First-principles data

r²SCAN gives AmFr₂O₃ [Cmc2₁] a m_h* along c of 1.6 m₀.